First-principles data

Formula  Space group  Theory  K0 [GPa]
Hf2Ni3CuAl2  P3m1, no. 156  PET-OMat-S (machine-learned potential)  145
digallium pentatelluride  I4/m, no. 87  DFT-r2SCAN  19
TaNb3Ru5Co  Cm, no. 8  PET-OMat-S (machine-learned potential)  237
BaZn2AlGe  I4mm, no. 107  DFT-PBEsol  58
FrLiZnPo2  I-4m2, no. 119  PET-MAD-S 1.6 (machine-learned potential)  21
MnRh5In4  P4/mmm, no. 123  MACE-MPA-0 (machine-learned potential)  150
CdZn2Se2Te  P3m1  DFT-PBEsol  54
Fe3NiGa12  Amm2, no. 38  MACE-MPA-0 (machine-learned potential)  92
WCo2Ni  I4/mmm, no. 139  DFT-r2SCAN  293
MgCdSe2  Cm  DFT-PBEsol  50
Ba2YS3  P-3m1, no. 164  PET-OMAD-S (machine-learned potential)  61
zinc molybdate  C2/c, no. 15  MACE-MPA-0 (machine-learned potential)  76
RbPtO6I  P312  MACE-MPA-0 (machine-learned potential)  44
CaSn2  R-3m, no. 166  DFT-HSE06  40
Co3Ag  P-6m2  MACE-MPA-0 (machine-learned potential)  153
Mn4Rh4Co3IrSi4  P-43m  PET-OMat-S (machine-learned potential)  205